Calculated properties

PBEsol gives Si: silicon with 1 C and 2 Si added, in charge state +2, structure 942ce4 an energy difference ΔE with respect to the starting configuration of 0.22 eV.